formula & space group & functional & N(EF) [per eV per atom] \\
\hline
hexagonal Zr6BSb2 & P-62m & DFT-r2SCAN & 0.31 \\
LaPtIn3 & I4mm & DFT-r2SCAN & 0.47 \\
tetragonal SrTiRh & P4/nmm & DFT-r2SCAN & 0.99 \\
tetragonal SrMgAu & P4/nmm & DFT-r2SCAN & 0.65 \\